cubic intermetallic Sr8GaHg7 (space group Fd-3m), widely separated impurity pair by r²SCAN => minimum distance between the two gallium atoms 6.855 Å